First-principles data

We ran r2SCAN shifted to the HSE06 gap on Rb₃YbV₂O₈ (P3̄m1, no. 164) and found that its refractive index at 589 nm (across c) is 1.72 and its refractive index at 589 nm (along c) is 1.75.
We ran r2SCAN+rVV10 shifted to the HSE06 gap on C₁₃H₄O₂S₅ (P1̄, no. 2) and found that its refractive index at 589 nm (at 26° from a) is 1.91, its refractive index at 589 nm (at 22° from c) is 2.48 and its refractive index at 589 nm (at 47° from b) is 2.66.